Simulation summary

Task: estimate the PBEsol result for rock-salt HfN in Fm-3m (+1.6% uniaxial deformation along [110]).
Answer: room-temperature resistivity 11.6 uOhm cm
Experimentally, unstrained HfN (cubic, Fm-3m) has a resistivity of 33 μΩ cm (298 K).